{"formula": "AsPd8S2", "sg": "No. 12", "xc": "DFT (r2SCAN)", "electrons per atom (filled shells, S 3p)": 4.3, "band centre from the Fermi level (filled shells, S 3p) [eV]": -5.94}
{"formula": "SeSn3Ti5", "sg": "No. 193", "xc": "DFT (r2SCAN)", "electrons per atom (filled shells, Ti 3d)": 3.0, "band centre from the Fermi level (filled shells, Ti 3d) [eV]": -1.66, "electrons per atom (filled shells, Sn 5s)": 1.4, "band centre from the Fermi level (filled shells, Sn 5s) [eV]": -8.06, "electrons per atom (filled shells, Sn 5p)": 3.1, "band centre from the Fermi level (filled shells, Sn 5p) [eV]": -2.97}
{"formula": "C9H10NO12Pr", "sg": "P-1", "xc": "r²SCAN+rVV10", "electrons per atom (filled shells, N 2p)": 3.3, "band centre from the valence band top (filled shells, N 2p) [eV]": -3.62, "electrons per atom (filled shells, H 1s)": 0.4, "band centre from the valence band top (filled shells, H 1s) [eV]": -6.50, "electrons per atom (filled shells, Pr 5d)": 1.1, "band centre from the valence band top (filled shells, Pr 5d) [eV]": -3.61}
{"formula": "BaPdPtSn2", "sg": "No. 129", "xc": "DFT (r2SCAN)", "electrons per atom (filled shells, Ba 5p)": 6.0, "band centre from the Fermi level (filled shells, Ba 5p) [eV]": -13.44, "electrons per atom (filled shells, Pd 4d)": 9.4, "band centre from the Fermi level (filled shells, Pd 4d) [eV]": -3.10, "electrons per atom (filled shells, Pt 5d)": 9.1, "band centre from the Fermi level (filled shells, Pt 5d) [eV]": -3.32}
{"formula": "Sr2VN3", "sg": "Cmce", "xc": "DFT (r2SCAN)", "electrons per atom (filled shells, V 3d)": 3.2, "band centre from the valence band top (filled shells, V 3d) [eV]": -2.74, "electrons per atom (filled shells, N 2p)": 4.4, "band centre from the valence band top (filled shells, N 2p) [eV]": -1.91}
{"formula": "Ga4Ti5Zn", "sg": "No. 123", "xc": "DFT (r2SCAN)", "electrons per atom (filled shells, Ti 3d)": 3.0, "band centre from the Fermi level (filled shells, Ti 3d) [eV]": -1.59, "electrons per atom (filled shells, Zn 3d)": 9.9, "band centre from the Fermi level (filled shells, Zn 3d) [eV]": -7.29, "electrons per atom (filled shells, Ga 4s)": 1.1, "band centre from the Fermi level (filled shells, Ga 4s) [eV]": -7.03}
{"formula": "ErK3Pr2Te6", "sg": "No. 12", "xc": "r²SCAN+rVV10", "electrons per atom (filled shells, K 3p)": 6.0, "band centre from the valence band top (filled shells, K 3p) [eV]": -13.68, "electrons per atom (filled shells, Pr 5d)": 1.9, "electrons per atom (filled shells, Er 5d)": 1.8, "electrons per atom (filled shells, Te 5s)": 1.7, "band centre from the valence band top (filled shells, Te 5s) [eV]": -10.01}
{"formula": "GdHg", "sg": "No. 221", "xc": "DFT (r2SCAN)", "electrons per atom (filled shells, Gd 5d)": 2.5, "band centre from the Fermi level (filled shells, Gd 5d) [eV]": -1.73, "electrons per atom (filled shells, Gd 4f)": 7.0, "band centre from the Fermi level (filled shells, Gd 4f) [eV]": -5.70, "electrons per atom (filled shells, Hg 5d)": 9.8, "band centre from the Fermi level (filled shells, Hg 5d) [eV]": -7.62}
{"formula": "HgSnPo", "sg": "P4/nmm", "xc": "r²SCAN+rVV10", "electrons per atom (filled shells, Hg 5d)": 10, "band centre from the Fermi level (filled shells, Hg 5d) [eV]": -6.66, "electrons per atom (filled shells, Sn 5s)": 1.9, "band centre from the Fermi level (filled shells, Sn 5s) [eV]": -6.66, "electrons per atom (filled shells, Sn 5p)": 2.1, "band centre from the Fermi level (filled shells, Sn 5p) [eV]": -3.30}
{"formula": "AsHMgSr", "sg": "No. 129", "xc": "DFT (r2SCAN)", "electrons per atom (filled shells, As 4s)": 1.8, "band centre from the valence band top (filled shells, As 4s) [eV]": -9.80, "electrons per atom (filled shells, As 4p)": 4.9, "band centre from the valence band top (filled shells, As 4p) [eV]": -1.59, "electrons per atom (filled shells, H 1s)": 1.6, "band centre from the valence band top (filled shells, H 1s) [eV]": -2.30}
{"formula": "Cs3O6OsRb2", "sg": "No. 12", "xc": "DFT (r2SCAN)", "electrons per atom (filled shells, Cs 5p)": 5.9, "band centre from the valence band top (filled shells, Cs 5p) [eV]": -9.68, "electrons per atom (filled shells, Rb 4p)": 5.9, "band centre from the valence band top (filled shells, Rb 4p) [eV]": -11.60, "electrons per atom (filled shells, Os 5d)": 4.9, "band centre from the valence band top (filled shells, Os 5d) [eV]": -6.06}
{"formula": "AuHf2Rh5", "sg": "No. 55", "xc": "DFT (r2SCAN)", "electrons per atom (filled shells, Hf 5d)": 2.9, "band centre from the Fermi level (filled shells, Hf 5d) [eV]": -2.98, "electrons per atom (filled shells, Rh 4d)": 8.3, "band centre from the Fermi level (filled shells, Rh 4d) [eV]": -2.57, "electrons per atom (filled shells, Au 5d)": 9.5, "band centre from the Fermi level (filled shells, Au 5d) [eV]": -5.31}
{"formula": "Ga4HfRh5", "sg": "No. 123", "xc": "DFT (r2SCAN)", "electrons per atom (filled shells, Ga 4p)": 2.1, "band centre from the Fermi level (filled shells, Ga 4p) [eV]": -4.70}
{"formula": "Mn12O7F17", "sg": "P1", "xc": "r²SCAN+U", "electrons per atom (filled shells, Mn 3d)": 5.0, "band centre from the Fermi level (filled shells, Mn 3d) [eV]": -3.76, "electrons per atom (filled shells, O 2p)": 5.1, "band centre from the Fermi level (filled shells, O 2p) [eV]": -3.72, "electrons per atom (filled shells, F 2p)": 5.7, "band centre from the Fermi level (filled shells, F 2p) [eV]": -5.69}
{"formula": "PtS5Y6", "sg": "No. 12", "xc": "DFT (r2SCAN)", "electrons per atom (filled shells, Y 4d)": 2.1, "electrons per atom (filled shells, Pt 5d)": 8.9, "band centre from the Fermi level (filled shells, Pt 5d) [eV]": -3.70, "electrons per atom (filled shells, S 3p)": 4.7, "band centre from the Fermi level (filled shells, S 3p) [eV]": -5.19}
{"formula": "AuSn3Y5", "sg": "No. 193", "xc": "DFT (r2SCAN)", "electrons per atom (filled shells, Sn 5p)": 3.2, "band centre from the Fermi level (filled shells, Sn 5p) [eV]": -2.11}
{"formula": "As3S2Sc6Se", "sg": "No. 12", "xc": "DFT (r2SCAN)", "electrons per atom (filled shells, Sc 3d)": 1.9, "band centre from the Fermi level (filled shells, Sc 3d) [eV]": -3.40, "electrons per atom (filled shells, As 4s)": 1.6, "band centre from the Fermi level (filled shells, As 4s) [eV]": -11.65, "electrons per atom (filled shells, As 4p)": 4.1, "band centre from the Fermi level (filled shells, As 4p) [eV]": -3.47}
{"formula": "Hf5PdSn3", "sg": "P63/mcm", "xc": "DFT (r2SCAN)", "electrons per atom (filled shells, Sn 5p)": 3.0, "band centre from the Fermi level (filled shells, Sn 5p) [eV]": -3.00}
{"formula": "Pd12Sn3Te", "sg": "No. 123", "xc": "DFT (r2SCAN)", "electrons per atom (filled shells, Te 5s)": 1.8, "band centre from the Fermi level (filled shells, Te 5s) [eV]": -12.37, "electrons per atom (filled shells, Te 5p)": 3.8, "band centre from the Fermi level (filled shells, Te 5p) [eV]": -5.28}
{"formula": "AcBaGaS4", "sg": "No. 11", "xc": "r²SCAN+rVV10", "electrons per atom (filled shells, Ba 5p)": 6.0, "band centre from the valence band top (filled shells, Ba 5p) [eV]": -12.48, "electrons per atom (filled shells, Ga 4s)": 0.9, "band centre from the valence band top (filled shells, Ga 4s) [eV]": -7.93, "electrons per atom (filled shells, Ga 4p)": 1.8, "electrons per atom (filled shells, Ac 6d)": 1.7}
{"formula": "BaCs2F8Np", "sg": "No. 119", "xc": "r²SCAN+U", "electrons per atom (filled shells, Cs 5p)": 5.9, "band centre from the valence band top (filled shells, Cs 5p) [eV]": -6.00, "electrons per atom (filled shells, Ba 5p)": 5.9, "band centre from the valence band top (filled shells, Ba 5p) [eV]": -10.63, "electrons per atom (filled shells, Np 6d)": 1.1, "band centre from the valence band top (filled shells, Np 6d) [eV]": -3.87}
{"formula": "HfIn3Ir2Y2", "sg": "No. 38", "xc": "DFT (r2SCAN)", "electrons per atom (filled shells, Y 4d)": 2.1, "band centre from the Fermi level (filled shells, Y 4d) [eV]": -2.44, "electrons per atom (filled shells, Hf 5d)": 2.9, "band centre from the Fermi level (filled shells, Hf 5d) [eV]": -2.78, "electrons per atom (filled shells, Ir 5d)": 8.1, "band centre from the Fermi level (filled shells, Ir 5d) [eV]": -2.57}
{"formula": "Pb3Y5", "sg": "No. 193", "xc": "DFT (r2SCAN)", "electrons per atom (filled shells, Y 4d)": 2.0, "band centre from the Fermi level (filled shells, Y 4d) [eV]": -1.64, "electrons per atom (filled shells, Pb 6s)": 1.5, "band centre from the Fermi level (filled shells, Pb 6s) [eV]": -8.95, "electrons per atom (filled shells, Pb 6p)": 3.2, "band centre from the Fermi level (filled shells, Pb 6p) [eV]": -2.18}
{"formula": "C3H7ClN6", "sg": "C2/m", "xc": "r²SCAN+rVV10", "electrons per atom (filled shells, Cl 3p)": 5.7, "band centre from the valence band top (filled shells, Cl 3p) [eV]": -0.67}